r²SCAN run on Sc2CoZnC (P4/mmm, tetragonal) finished: interband contribution to ε2 at 0.5 eV = 48, interband contribution to ε2 at 0.75 eV = 32, interband contribution to ε2 at 1 eV = 22, interband contribution to ε2 at 1.25 eV = 19, interband contribution to ε2 at 1.5 eV = 17, interband contribution to ε2 at 2 eV = 12
r²SCAN run on Ti4ZnBi (Cmmm, orthorhombic) finished: interband contribution to ε2 at 0.5 eV = 32, interband contribution to ε2 at 0.75 eV = 26, interband contribution to ε2 at 1 eV = 28, interband contribution to ε2 at 1.25 eV = 33, interband contribution to ε2 at 1.5 eV = 28, interband contribution to ε2 at 2 eV = 21
r²SCAN run on La2Cu4Ga3Al (P-4m2, tetragonal) finished: interband contribution to ε2 at 0.5 eV = 69, interband contribution to ε2 at 0.75 eV = 41, interband contribution to ε2 at 1 eV = 29, interband contribution to ε2 at 1.25 eV = 23, interband contribution to ε2 at 1.5 eV = 18, interband contribution to ε2 at 2 eV = 13
r²SCAN run on Ta7Ir6B8 (P6/m, hexagonal) finished: interband contribution to ε2 at 0.5 eV = 68, interband contribution to ε2 at 0.75 eV = 59, interband contribution to ε2 at 1 eV = 42, interband contribution to ε2 at 1.25 eV = 44, interband contribution to ε2 at 1.5 eV = 38, interband contribution to ε2 at 2 eV = 27
r²SCAN run on La4Os6O19 (I23, cubic) finished: interband contribution to ε2 at 3 eV = 2.8, interband contribution to ε2 at 5 eV = 2.8
r²SCAN run on CaMg3Cu (Cmmm, orthorhombic) finished: interband contribution to ε2 at 3 eV = 3.8, interband contribution to ε2 at 5 eV = 2.6
r²SCAN run on Ca2Rh2Ga3Sn (Cm) finished: interband contribution to ε2 at 0.5 eV = 48, interband contribution to ε2 at 0.75 eV = 33, interband contribution to ε2 at 1 eV = 27, interband contribution to ε2 at 1.25 eV = 24, interband contribution to ε2 at 1.5 eV = 19, interband contribution to ε2 at 2 eV = 10
r²SCAN run on Ni7GaSb2 (I4/mmm, tetragonal) finished: interband contribution to ε2 at 3 eV = 9.9, interband contribution to ε2 at 5 eV = 7.4
r²SCAN run on Hf2Ru5ZnB2 (P4/mbm, tetragonal) finished: interband contribution to ε2 at 3 eV = 21, interband contribution to ε2 at 5 eV = 11
r²SCAN run on Hf6NiTe2 (P-62m, hexagonal) finished: interband contribution to ε2 at 3 eV = 15, interband contribution to ε2 at 5 eV = 9.6
r²SCAN run on CuV2Se4 (Fd-3m, cubic) finished: interband contribution to ε2 at 0.5 eV = 45, interband contribution to ε2 at 0.75 eV = 22, interband contribution to ε2 at 1 eV = 15, interband contribution to ε2 at 1.25 eV = 9.7, interband contribution to ε2 at 1.5 eV = 5.2, interband contribution to ε2 at 2 eV = 5.4
r²SCAN run on YAu2Sn (P6_3/mmc, hexagonal) finished: interband contribution to ε2 at 0.5 eV = 84, interband contribution to ε2 at 0.75 eV = 49, interband contribution to ε2 at 1 eV = 26, interband contribution to ε2 at 1.25 eV = 15, interband contribution to ε2 at 1.5 eV = 12, interband contribution to ε2 at 2 eV = 22
r²SCAN run on LaYCuZn (P4mm, tetragonal) finished: interband contribution to ε2 at 0.5 eV = 67, interband contribution to ε2 at 0.75 eV = 51, interband contribution to ε2 at 1 eV = 34, interband contribution to ε2 at 1.25 eV = 24, interband contribution to ε2 at 1.5 eV = 17, interband contribution to ε2 at 2 eV = 14
r²SCAN run on BaSrZn2 (P4/mmm) finished: interband contribution to ε2 at 3 eV = 3.9, interband contribution to ε2 at 5 eV = 3.0
r²SCAN run on Sc4Ge2O (I4/mmm, tetragonal) finished: interband contribution to ε2 at 3 eV = 10, interband contribution to ε2 at 5 eV = 7.4
r²SCAN run on YScAg2 (P4/mmm) finished: interband contribution to ε2 at 3 eV = 7.3, interband contribution to ε2 at 5 eV = 6.5
r²SCAN run on LiAu2Zn2 (C2/m, monoclinic) finished: interband contribution to ε2 at 0.5 eV = 42, interband contribution to ε2 at 0.75 eV = 45, interband contribution to ε2 at 1 eV = 26, interband contribution to ε2 at 1.25 eV = 26, interband contribution to ε2 at 1.5 eV = 25, interband contribution to ε2 at 2 eV = 13
r²SCAN run on Sc2Mg2Cu2AuZn (P-4m2, tetragonal) finished: interband contribution to ε2 at 0.5 eV = 102, interband contribution to ε2 at 0.75 eV = 48, interband contribution to ε2 at 1 eV = 27, interband contribution to ε2 at 1.25 eV = 18, interband contribution to ε2 at 1.5 eV = 11, interband contribution to ε2 at 2 eV = 7.0
r²SCAN run on Zr3SnCN (P-3m1, trigonal) finished: interband contribution to ε2 at 3 eV = 12, interband contribution to ε2 at 5 eV = 9.5
r²SCAN run on ordered V2W2.5Mo0.5 (P4/mmm, tetragonal) finished: interband contribution to ε2 at 3 eV = 21, interband contribution to ε2 at 5 eV = 25
r2SCAN+rVV10 run on La4Bi2PN2 (C2/m, monoclinic) finished: interband contribution to ε2 at 0.5 eV = 3.6, interband contribution to ε2 at 0.75 eV = 4.4, interband contribution to ε2 at 1 eV = 4.1, interband contribution to ε2 at 1.25 eV = 4.7, interband contribution to ε2 at 1.5 eV = 4.0, interband contribution to ε2 at 2 eV = 4.2
r²SCAN run on SrPdZn11 (C2/m, monoclinic) finished: interband contribution to ε2 at 0.5 eV = 132, interband contribution to ε2 at 0.75 eV = 77, interband contribution to ε2 at 1 eV = 42, interband contribution to ε2 at 1.25 eV = 32, interband contribution to ε2 at 1.5 eV = 26, interband contribution to ε2 at 2 eV = 19
r²SCAN run on Ca2Co5C4 (Fmmm, orthorhombic) finished: interband contribution to ε2 at 0.5 eV = 24, interband contribution to ε2 at 0.75 eV = 16, interband contribution to ε2 at 1 eV = 17, interband contribution to ε2 at 1.25 eV = 17, interband contribution to ε2 at 1.5 eV = 19, interband contribution to ε2 at 2 eV = 18
r²SCAN run on YSc4S5 (Immm) finished: interband contribution to ε2 at 3 eV = 1.1, interband contribution to ε2 at 5 eV = 4.4